VWGe4 (C2/m), biaxial ε_∥ = -1.6%, (100) plane | DFT-LDA | calculated VBM–CBM gap 0.00 eV